[transition-state theory on RPBE//r2SCAN+rVV10] α-cristobalite SiO₂(101) with single silanols (one OH per surface Si) at 4.9 per nm², reaction O-Ni(acac)* + N2H4 → O-Ni(NHNH2)* + Hacac (co-reactant's ligand exchange; following O-H* + Ni(acac)2 → O-Ni(acac)* + Hacac; the grafted Ni is bonded to one O and one OH of the surface), 1.63 nm² cell (remark: r2SCAN+rVV10 missed its lab check on barriers; a spin crossing wasn't calculated; this method's largest rise lies between other states): log10 r (r in s⁻¹ per free site), from the gas phase at 1 Torr and 100 °C = -0.9, log10 r (r in s⁻¹ per free site), from the gas phase at 1 Torr and 200 °C = -0.6, log10 r (r in s⁻¹ per free site), from the gas phase at 1 Torr and 300 °C = -0.4, log10 r (r in s⁻¹ per free site), from the gas phase at 1 Torr and 400 °C = -0.2, log₁₀ of the first-order rate constant for reaction from the adsorbed state, in s⁻¹, at 100 °C = 1.0, log₁₀ of the first-order rate constant for reaction from the adsorbed state, in s⁻¹, at 200 °C = 3.6